According to CCSD(T)//ωB97X-D3(BJ), gaseous MgCp(NCO) (name: (cyclopentadienyl)(isocyanato)magnesium) (remark: not checked against measurements) has an IE_v of 9.38 eV, an adiabatic IP of 8.93 eV, an EA_ad of 0.43 eV and a vertical detachment energy (VDE) of the anion of 1.30 eV.
At the PBE0-D3(BJ)//ωB97X-D3(BJ) level, gaseous Zr(OMe)4(SMe2) (name: (dimethyl sulfide)tetramethoxozirconium) (remark: not checked against measurements) shows an IE_v of 8.33 eV and an adiabatic IP of 7.66 eV.